Crystal; Space group; Functional; Remark; Magnetic moment [μB per atom]
Hg₁₀TcSiSe₄S₈; P1, no. 1; r2SCAN+rVV10; -; 0.00
Pb2Sc7N6; P63/mmc; r2SCAN+rVV10; the magnetic order is undecided; 0.04